a-InGaZnO4 model prepared by cooling at 270 K/ps, O atom (bonded to 3 In and 1 Zn at 2.00 to 2.20 Å), pristine, quenched model 3 by LAK on r2SCAN geometries (remark: such values missed their lab check; a learned potential made the glass) → electric quadrupole coupling constant C_Q of the O-17 nucleus 3.03 MHz